crystal, space group, system, functional, remark, result, measured
Sn4S3Se5, Pm, -, PBE+D3(BJ), -, average spacing between adjacent layers 5.944 Å, -
SnSi2CGe2, P3m1, -, PET-OMat-S (machine-learned potential), without LO-TO splitting, highest-frequency Γ mode without LO–TO splitting 704 cm-1, -
BiSbSe2Te, -, "neutral missing Se atom (next to 2 Bi and 1 Sb) in a sheet, 20-atom supercell", DFT (PBE), -, ionization potential (IP) 4.99 eV, -
hcp lead (0001), P63/mmc, 17.5 Å slab, r2SCAN meta-GGA, doubtful: it includes the strain energy of another functional's geometry, γ_surf 0.25 J/m2, Pb (Fm-3m): mean surface energy 0.56 J/m² (generally measured just below the melting point)